Q: What does RPBE//r2SCAN+rVV10 give for the reaction Al* + DME(g) → Al(DME)* (DME = 1,2-dimethoxyethane) at a top Al atom (originally bonded to 5 F) on α-AlF3(01-12) at its fivefold site (1.92 nm² cell) (remark: not checked against measurements)?
A: The reaction energy of the ligand's uptake is -0.50 eV.

Task: estimate the rev-vdW-DF2//r2SCAN+rVV10 result for the reaction Pb(acac)* + F* + Hacac(g) → Pb(acac)2* + HF(g) at a top Pb atom (originally bonded to 7 F) on β-PbF₂(111) slab (1.35 nm² cell) (remark: not checked against measurements; a state may be metastable; may include a rearrangement of the surface).
Answer: reaction energy of the ligand's uptake 0.04 eV

Task: estimate the r2SCAN+rVV10 result for the reaction Hf(CF3COO)2* + F* + CF3COOH(g) → Hf(CF3COO)3* + HF(g) at a top Hf atom (originally bonded to 6 F; already out on the surface, 6.3 Å from its lattice site) on fluorinated monoclinic HfO2(-111), with 18.3 F per nm² (in a rebuilt form of the surface, 1.31 nm² cell) (remark: not checked against measurements; includes a rearrangement of the surface; the surface has many rebuilt forms, and lower ones may exist; the surface is metastable, as it has a lower form).
Answer: reaction energy of the ligand's uptake -0.28 eV

Q: What does RPBE//r2SCAN+rVV10 give for the reaction Hf(tfac)3* + Cl* + Htfac(g) → Hf(tfac)4* + HCl(g) (tfac = trifluoroacetylacetonate) at a top Hf atom (originally bonded to 4 O and 3 Cl) on chlorinated monoclinic HfO2(-111), with 9.2 Cl per nm² (1.31 nm² cell) (remark: not checked against measurements; crowded by its periodic images; includes the strain of a crowded layer; may include a rearrangement of the surface)?
A: The reaction energy of the ligand's uptake is -1.79 eV.

Q: What does RPBE//r2SCAN+rVV10 give for the reaction Hf* + PMe3(g) → Hf(PMe3)* at a top Hf atom (originally bonded to 6 F) on amorphous form of HfOF₂ (1.39 nm² cell) (remark: not checked against measurements; one site of one small amorphous model)?
A: The reaction energy of the ligand's uptake is -0.39 eV.

Q: What does r2SCAN+rVV10 give for the reaction Cd* + pyridine(g) → Cd(py)* (py = pyridine) at a top Cd atom (originally bonded to 7 F) on CdF2(111) (1.50 nm² cell) (remark: not checked against measurements)?
A: The reaction energy of the ligand's uptake is -1.07 eV.

Task: estimate the HSE06-D3(BJ)//r2SCAN+rVV10 result for the reaction Zr(C2H5)3* + F* + Zn(C2H5)2(g) → Zr(C2H5)4* + ZnF(C2H5)(g) at a top Zr atom (originally bonded to 6 F) on β-ZrF4(-111) (1.80 nm² cell) (remark: not checked against measurements).
Answer: reaction energy of the ligand's uptake 1.45 eV

Q: What does HSE06-D3(BJ)//r2SCAN+rVV10 give for the reaction Sn(N2H4)* + N2H4(g) → Sn(N2H4)2* at a top Sn atom (originally bonded to 6 F) on SnF₄ surface with (001) orientation (1.65 nm² cell) (remark: not checked against measurements)?
A: The reaction energy of the ligand's uptake is -1.27 eV.

Task: estimate the ωB97M-V//r2SCAN+rVV10 result for the reaction Sc* + F* + CF3COOH(g) → Sc(CF3COO)* + HF(g) at a top Sc atom (originally bonded to 5 F) on 5-coordinated surface site of ScF₃ (100) (1.62 nm² cell) (remark: not checked against measurements; includes a rearrangement of the surface).
Answer: reaction energy of the ligand's uptake -0.82 eV

Task: estimate the r2SCAN+rVV10 result for the reaction Zn* + CH3CN(g) → Zn(CH3CN)* at a top Zn atom (originally bonded to 5 F) on ZnF₂ surface with (110) orientation (1.65 nm² cell) (remark: not checked against measurements).
Answer: reaction energy of the ligand's uptake -1.35 eV

Q: What does r2SCAN+rVV10 give for the reaction Mn(OCH3)* + Cl* + CH3OH(g) → Mn(OCH3)2* + HCl(g) at a top Mn atom (originally bonded to 5 Cl) on MnCl₂ surface with (101̄4) orientation (1.58 nm² cell) (remark: not checked against measurements)?
A: The reaction energy of the ligand's uptake is 0.51 eV.

Task: estimate the HSE06-D3(BJ)//r2SCAN+rVV10 result for the reaction NiCl2(NH3)* + NH3(g) → NiCl2(NH3)2* at a top Ni atom (originally bonded to 5 O) on pristine NiO(100) surface (1.38 nm² cell) (remark: not checked against measurements).
Answer: reaction energy of the ligand's uptake -0.65 eV

Q: What does ωB97M-V//r2SCAN+rVV10 give for the reaction Zr(tfac)3* + F* + Htfac(g) → Zr(tfac)4* + HF(g) (tfac = trifluoroacetylacetonate) at the added Zr atom (originally bonded to 6 F) on β-ZrF4(100) with one added ZrF4 unit (1.54 nm² cell) (remark: not checked against measurements; a state may be metastable; crowded by its periodic images)?
A: The reaction energy of the ligand's uptake is 0.79 eV.

Q: What does rev-vdW-DF2//r2SCAN+rVV10 give for the reaction Y* + F* + SiI4(g) → YI* + SiFI3(g) at a top Y atom (originally bonded to 3 O and 3 F) on fluorinated (111) surface of cubic bixbyite Y₂O₃, 3.1 F atoms/nm² (1.94 nm² cell) (remark: not checked against measurements; a state may be metastable)?
A: The reaction energy of the ligand's uptake is -0.33 eV.

Q: What does HSE06-D3(BJ)//r2SCAN+rVV10 give for the reaction Ga(OCH3)2* + F* + Si(CH3)3(OCH3)(g) → Ga(OCH3)3* + SiF(CH3)3(g) at a top Ga atom (originally bonded to 3 N and 3 F) on F-covered GaN(0001) having three F atoms for each four uppermost Ga (1.40 nm² cell) (remark: not checked against measurements; a state may be metastable; the polar slab has an unscreened field)?
A: The reaction energy of the ligand's uptake is -0.61 eV.

Task: estimate the r2SCAN+rVV10 result for the reaction MgI* + F* + HI(g) → MgI2* + HF(g) at a top Mg atom (originally bonded to 5 F) on MgF2(110) (1.58 nm² cell) (remark: not checked against measurements; a state may be metastable).
Answer: reaction energy of the ligand's uptake 1.27 eV

Task: estimate the ωB97M-V//r2SCAN+rVV10 result for the reaction In(acnac)* + F* + Hacnac(g) → In(acnac)2* + HF(g) (acnac = 4-iminopent-2-en-2-olate) at a top In atom (originally bonded to 6 F) on InF3(01-12) (1.17 nm² cell) (remark: not checked against measurements; a state may be metastable; crowded by its periodic images).
Answer: reaction energy of the ligand's uptake -0.16 eV

Task: estimate the rev-vdW-DF2//r2SCAN+rVV10 result for the reaction Ga* + F* + iPrOH(g) → Ga(OiPr)* + HF(g) at a top Ga atom (originally bonded to 5 F) on GaF3(01-12) at its fivefold site (2.01 nm² cell) (remark: not checked against measurements).
Answer: reaction energy of the ligand's uptake -0.30 eV

Task: estimate the RPBE//r2SCAN+rVV10 result for the reaction Al* + CO(g) → Al(CO)* at a top Al atom (originally bonded to 3 F and 3 O) on F-terminated α-Al₂O₃(0001) (10.2 F/nm²) (in a rebuilt form of the surface, 1.37 nm² cell) (remark: not checked against measurements; the surface has many rebuilt forms, and lower ones may exist).
Answer: reaction energy of the ligand's uptake -0.47 eV

Q: What does RPBE//r2SCAN+rVV10 give for the reaction Sn(OiPr)3* + F* + iPrOH(g) → Sn(OiPr)4* + HF(g) at a top Sn atom (originally bonded to 5 O and 1 F) on fluorinated rutile SnO2(110), with 9.3 F per nm² (1.29 nm² cell) (remark: not checked against measurements; a state may be metastable; crowded by its periodic images; sensitive to the slab's thickness)?
A: The reaction energy of the ligand's uptake is 1.56 eV.

Q: What does HSE06-D3(BJ)//r2SCAN+rVV10 give for the reaction Ti(Me2amd)2* + F* + H(Me2amd)(g) → Ti(Me2amd)3* + HF(g) (Me2amd = N,N'-dimethylacetamidinate) at a top Ti atom (originally bonded to 4 O and 2 F) on fluorinated anatase TiO₂(101) (10.3 F nm⁻²) (1.16 nm² cell) (remark: not checked against measurements; a state may be metastable; crowded by its periodic images)?
A: The reaction energy of the ligand's uptake is 1.21 eV.